Simulation summary

When a (11-20)-oriented surface of CoCu (P-6m2, no. 187) (t_film = 3.7 Å) is calculated with WC, the work function φ is 4.45 eV.

We ran PBEsol on the (111) surface of fluorite-type PtAl2 (Fm-3m) (10.2 Å film) and found that its work function φ is 4.26 eV.